- low-density amorphous structure of InGaZnO4 at 5.24 grams per cubic centimetre, Zn atom (bonded to 3 O; 2.32 Å from the defect) at an O vacancy holding one H (charge +1; as H on metal; the missing O was bonded to 1 In and 2 Zn; nearest metals In at 1.9 Å, Zn at 2.2 Å, Zn at 2.3 Å, Zn at 3.3 Å and In at 4.1 Å): LAK on r2SCAN geometries (remark: such values missed their lab check; a learned potential made the glass; includes a lasting rearrangement of the glass) C_Q(⁶⁷Zn) 49.3 MHz